Computed values

Task: estimate the transition-state theory with Eckart tunneling on PW6B95-D3(BJ)//ωB97X-D3(BJ) result for the gas-phase protolysis Mo(CH2CHCH2)Cp(CO)2 + N2H4 → Mo(CH2CHCH2)(NH2NH)(CO)2 + CpH (remark: the same calculation in ωB97M-V missed its lab check on rates).
Answer: base-10 logarithm of the limiting high-pressure rate constant k_∞ in cm³ molecule⁻¹ s⁻¹ at 100 °C -35.4, base-10 logarithm of the limiting high-pressure rate constant k_∞ in cm³ molecule⁻¹ s⁻¹ at 200 °C -31.0, base-10 logarithm of the limiting high-pressure rate constant k_∞ in cm³ molecule⁻¹ s⁻¹ at 300 °C -28.2 and base-10 logarithm of the limiting high-pressure rate constant k_∞ in cm³ molecule⁻¹ s⁻¹ at 400 °C -26.1

Q: What does r²SCAN-D4//ωB97X-D3(BJ) give for gaseous TiMe (name: methyltitanium) (remark: the doublet is spin-contaminated, so the true gap may differ much)?
A: The doublet-state electronic energy with respect to the quartet state is 0.48 eV.

Q: What does transition-state theory on r²SCAN+rVV10 give for the reaction O-H* + Ti(NMe2)4 → O-Ti(NMe2)3* + HNMe2 (Ti(NMe2)4 = tetrakis(dimethylamido)titanium) at a full inhibitor layer of aniline (bound by aniline + OH* → C6H6N* + H2O; 2.7 per nm²), less one molecule per cell, on amorphous TiO2 surface bearing 4.1 OH groups per nm² (1.46 nm² supercell, gas pressure 10 Pa) (remark: not checked against measurements; one patch of a glass that a learned potential made; with estimated vibrations)?
A: The Arrhenius activation energy at 250 °C, relative to the adsorbed state is 0.75 eV, the base-10 logarithm of the Arrhenius A factor for reaction from the adsorbed precursor state in s⁻¹ at 250 °C is 13.1, the log k (base 10, k in s⁻¹) for the surface reaction from the adsorbed state at 250 °C is 5.9, the lg(k_rev/s⁻¹), T = 250 °C is -0.9 and the log10 of the reactive sticking probability at 250 °C is -0.9.

Q: What does r²SCAN+rVV10 give for Zn/Zr co-substituted AlN in the layered hexagonal phase, kept flat, with cation-site fractions of 16.7% and 16.7%, respectively (cell and ions relaxed to zero stress, single Al32Zn8Zr8N48 SQS cell) (remark: not checked against measurements)?
A: The total energy relative to the wurtzite structure is 167.9 meV per formula unit.

Task: estimate the DFT-HSE06 result for a Si atom (bonded to 4 O at 1.62 to 1.65 Å; 1.8 Å into the amorphous SiO2 from the interface at the Si face (0001) of 4H-SiC) in a stack of 4H-SiC with SiO2 films on its polar faces (model 4) (remark: one small model of the interface).
Answer: Si IAO charge (ground state) 1.80 e

Task: estimate the r²SCAN+rVV10 result for a 5-layer stack of BN in Ab Ba Cb Bc Cb stacking (registry given bottom first, anions in caps) (remark: not checked against measurements).
Answer: valence band edge E_v relative to the upper vacuum level (at fractional position 0.93 along the line from Γ to K) -6.091 eV, share of the VBM partial charge density in layer 1 from the bottom 0.00 %, share of the VBM partial charge density in layer 2 from the bottom 1 %, share of the VBM partial charge density in layer 3 from the bottom 21 %, share of the VBM partial charge density in layer 4 from the bottom 44 % and share of the VBM partial charge density in layer 5 from the bottom 34 %

Task: estimate the DD-RSH-CAM result for boron on the zinc site in indium gallium zinc oxide (space group #160).
Answer: shortest B–O bond length, q = +1 1.54 Å and magnitude of the B displacement from its lattice site for defect charge +1 0.05 Å

Q: What does DFT-HSE06 give for Mg-Nb co-doped wurtzite GaN with 16.7% Mg and 8.33% Nb on the cation sites (cell and ions relaxed to zero stress, single Ga36Mg8Nb4N48 SQS cell) (remark: not checked against measurements)?
A: The kt² is 3.1 %.

Q: What does transition-state theory on r²SCAN+rVV10 give for the reaction NH2* + CF3C2H4SH → C3H4F3S* + NH3 on amorphous Si3N4 with 4.3 NH2 and 4.3 NH per nm² (1.16 nm² cell, gas at 10 Pa) (remark: this method missed its lab check on sticking probabilities; its edge-sharing tetrahedra may be unusually reactive; one patch of a glass that a learned potential made; the slab has a lower form)?
A: The Arrhenius activation energy at 250 °C, relative to the adsorbed state is 1.00 eV, the base-10 logarithm of the Arrhenius A factor for reaction from the adsorbed precursor state in s⁻¹ at 250 °C is 11.7, the log k (base 10, k in s⁻¹) for the surface reaction from the adsorbed state at 250 °C is 2.0, the lg(k_rev/s⁻¹), T = 250 °C is 1.1 and the log10 of the reactive sticking probability at 250 °C is -8.9.

Task: estimate the harmonic transition-state theory on rev-vdW-DF2 result for the reaction Ru(CH2CHCHCH2)* → Ru* + CH2CHCHCH2* on Ru(0001) (remark: this method missed its lab check on barriers).
Answer: log10 k_fwd (s⁻¹) at 200 °C 8.5, log10 k_fwd (s⁻¹) at 300 °C 9.2, log10 k_fwd (s⁻¹) at 400 °C 9.7 and log10 k_b (s⁻¹ per site, unit coverages) at 300 °C 7.3

Q: What does harmonic transition-state theory on rev-vdW-DF2 give for the dissociation of SiCl2CH3* into SiClCH3* and Cl* on the Si-terminated TiSi(210) surface (lattice parameters b < c < a) (remark: this method missed its lab check on barriers)?
A: The log10 k_fwd (s⁻¹) at 200 °C is 11.8, the log10 k_fwd (s⁻¹) at 300 °C is 12.1, the log10 k_fwd (s⁻¹) at 400 °C is 12.2 and the log10 k_b (s⁻¹ per site, unit coverages) at 300 °C is 11.7.

Task: estimate the DFT-r2SCAN result for C40 vanadium disilicide (remark: not checked against measurements).
Answer: (ρ₀λ)_a, constant mean free path 18.1 ×10⁻¹⁶ Ω m², product of bulk resistivity and electron mean free path for current along c, with constant mean free path 16.6 ×10⁻¹⁶ Ω m² and ρλ averaged over directions at constant λ 17.5 ×10⁻¹⁶ Ω m²

Q: What does ωB97X-D3(BJ) give for gaseous BBr2(SH) (name: dibromo(sulfanyl)borane)?
A: The Hirshfeld atomic charge of B is 0.07 e, the Hirshfeld (stockholder) charge of each Br atom is -0.04 e and the Hirshfeld partial charge of the hydrosulfido ligand is 0.03 e.

Task: estimate the transition-state theory on r²SCAN-D4//PBE0-D3(BJ) result for the gas-phase reaction Si5H12 + HF → Si(SiH3)3F + SiH4 (remark: not checked against measurements; the barrier from the reactants' complex may be much higher).
Answer: log10 of the effective first-order rate constant in s⁻¹ for 100 Pa of coreactant at 200 °C -12.5, log10 of the effective first-order rate constant in s⁻¹ for 100 Pa of coreactant at 300 °C -9.5 and log10 of the effective first-order rate constant in s⁻¹ for 100 Pa of coreactant at 400 °C -7.4

Q: What does transition-state theory on ωB97M-V//r²SCAN+rVV10 give for aniline adsorbed on Si(110) slab with one H adsorbed on each Si atom of the top layer (1.25 nm² surface unit cell) (remark: not checked against measurements)?
A: The Arrhenius activation energy for molecular desorption (250 °C) is 0.47 eV, the log10 of the rate constant for non-dissociative desorption in s⁻¹ at 150 °C is 10.9, the log10 of the rate constant for non-dissociative desorption in s⁻¹ at 250 °C is 12.0 and the log10 of the rate constant for non-dissociative desorption in s⁻¹ at 350 °C is 12.7.

Task: estimate the r²SCAN+rVV10 result for the reaction O-H* + Hf(NMe2)4 → O-Hf(NMe2)3* + HNMe2 (Hf(NMe2)4 = tetrakis(dimethylamido)hafnium) at a full inhibitor layer of aniline (bound by aniline + OH* → C6H6N* + H2O; 2.7 per nm²) on amorphous MoO3 with 4.1 OH/nm² (model of the native oxide on Mo) (1.46 nm² surface unit cell) (remark: not checked against measurements; a structure isn't fully relaxed; from a constrained structure, not a true saddle; its electronic state is in doubt; one patch of a glass that a learned potential made).
Answer: apparent barrier (transition state vs. separated reactants) -0.79 eV and surface reaction barrier starting from the adsorbed state 1.14 eV